First-principles data

When a (010) slab of TiO2 (space group Pnma, No. 62) (d_slab = 3.8 Å) is calculated with GGA-PBEsol, the calculated energy gap is 3.51 eV. Experiment gives bulk TiO2 (phase not stated) a band gap of 3.2 eV (bulk).